BLYP run on Sb4Se3Te3 [Immm], (001) face, 10.8 Å slab (remark: doubtful) finished: density of electronic states g(E) within roughly 0.2 eV on either side of the Fermi level = 0.428 states/eV per atom